Simulation summary

We ran the study of a defect (r2SCAN, against HSE06's band edges) on the Cr_Sn defect in orthorhombic TiSn7O16 [#71] and found that its defect formation energy E_f (E_F at midgap, most favorable chemical potentials) is 0.60 eV.

When the Li_Ge defect in pyrite-type GeN2 is calculated with the study of a defect (r2SCAN, against HSE06's band edges, with one trapped carrier's self-interaction removed), the defect formation energy E_f (E_F at midgap, most favorable chemical potentials) is 0.81 eV.

When interstitial O in Ag2HgGeTeS3 [Cm] is calculated with the study of a defect (r2SCAN+rVV10, against HSE06's band edges), the defect formation energy E_f (E_F at midgap, most favorable chemical potentials) is 1.36 eV and the ΔE_f of the interstitial (E_F at mid-gap, μ of the pure element) is -1.06 eV.

When interstitial C in β-Si3N4 [P63/m] is calculated with the study of a defect (r2SCAN, against HSE06's band edges), the defect formation energy E_f (E_F at midgap, most favorable chemical potentials) is 6.93 eV and the ΔE_f of the interstitial (E_F at mid-gap, μ of the pure element) is 6.93 eV.